DFT results

## the reaction CH3C(O)CHCCH* → CH2C(O)CHCCH* + H* on Sc/Si-terminated ScSi(010) (axes c < a < b)
RPBE//rev-vdW-DF2 results
remark: not checked against measurements
ΔE<sub>rxn</sub> (species adsorbed separately): 0.37 eV

## dissociation of adsorbed MoCl<sub>5</sub> into adsorbed MoCl<sub>4</sub> and Cl on Mo-covered, Si-terminated tetragonal MoSi<sub>2</sub>(112) (19.4 Mo nm⁻²), 1.24 nm² cell
RPBE//rev-vdW-DF2 results
remark: this method puts whole depositions too far uphill; the surface itself rearranges; the layer rearranges into a lower form than its reference; an adsorbed state may be short-lived; it may split as it lands
ΔE<sub>rxn</sub> (species adsorbed separately): -1.99 eV

## reaction H<sub>2</sub>* + I* → HI* + H* on Al/Sc-terminated Al<sub>3</sub>Sc(111) precovered with 6.0 I per nm², 1.16 nm² cell
RPBE//rev-vdW-DF2 results
remark: not checked against measurements
ΔE<sub>rxn</sub> (species adsorbed separately): 0.26 eV

## β-Si<sub>3</sub>N<sub>4</sub>(0001) with respective NH<sub>2</sub> and NH surface densities of 6.0 and 6.0 nm⁻², reaction N-H* + Mg(EtCp)2 → N-Mg(EtCp)* + EtCpH (first ligand exchange), 1.50 nm² cell
HSE06-D3(BJ)//r2SCAN+rVV10 results
remark: not checked against measurements
energy of reaction ΔE<sub>r</sub> (reactants and products both separated): -0.10 eV
final-state energy with the by-product desorbed, referenced to the isolated reactants (best site found): -0.56 eV
net energy change for adsorption plus surface reaction, starting from separated reactants and excluding product desorption: -0.07 eV

## the reaction Ir(Cp)* + O* → Ir* + cyclo[CH(O)CHCHCHCH]* on Ir(100)
r2SCAN+rVV10//rev-vdW-DF2 results
remark: this method puts whole depositions too far uphill
ΔE<sub>rxn</sub> (species adsorbed separately): 0.61 eV

## CHNH* dissociation to CNH* + H* at the (111) surface of platinum
optB88-vdW//rev-vdW-DF2 results
remark: not checked against measurements
ΔE<sub>rxn</sub> (species adsorbed separately): 0.13 eV

## the reaction Al(CH2CHCH2)I* → Al(CH2CHCH2)* + I* on Al-terminated Ni2Al3(10-11)
RPBE//rev-vdW-DF2 results
remark: this method puts whole depositions too far uphill
ΔE<sub>rxn</sub> (species adsorbed separately): -0.13 eV

## loss of one H atom from adsorbed H<sub>2</sub>O<sub>2</sub> to the Rh(111) surface, leaving OOH* and H*, at a PF<sub>3</sub> precoverage of 3.0 per nm², 1.01 nm² cell
rev-vdW-DF2 results
remark: not checked against measurements; an adsorbed state may be short-lived
ΔE<sub>rxn</sub> (species adsorbed separately): -0.23 eV

## HBr* → Br* + H* on the Si-terminated HfSi(210) surface (b < c < a setting)
optB88-vdW//rev-vdW-DF2 results
remark: not checked against measurements
ΔE<sub>rxn</sub> (species adsorbed separately): -1.51 eV

## reaction Al(CH3CH(CH2)CH3)2(Me-amd)* → Al(CH3CH(CH2)CH3)2* + Me-amd* on Al/Cu-terminated θ-CuAl2(101), Me-amd: N,N'-dimethylacetamidinate
optB88-vdW//rev-vdW-DF2 results
remark: this method puts whole depositions too far uphill
ΔE<sub>rxn</sub> (species adsorbed separately): 0.08 eV

## the reaction Pt(PF3)2* → Pt(PF3)* + PF3* on Si-terminated PtSi(011) (axes b < a < c) precovered with 10.1 Si per nm², 1.58 nm² cell
r2SCAN+rVV10//rev-vdW-DF2 results
remark: this method puts whole depositions too far uphill
ΔE<sub>rxn</sub> (species adsorbed separately): 0.40 eV

## amorphous SiO<sub>2</sub> containing one OH for every six silicon atoms (simulated as Si<sub>36</sub>O<sub>75</sub>H<sub>6</sub>), reaction Si-O + CH3OH → Si-OCH3 + H-O of one molecule with one Si-O bond, at one 1.63 Å bond picked for a low transition state, with the attacked Si bonded to 4 O, and the leaving O to 2 Si at an angle of 136° to the bond
r2SCAN on r2SCAN+rVV10 geometries results
remark: the same calculation in r2SCAN+rVV10 missed its lab check on reaction energies; the glass is a bond-switching model
ΔE<sub>r</sub> with respect to the isolated gas molecule and the empty glass host (exothermic if < 0): 0.17 eV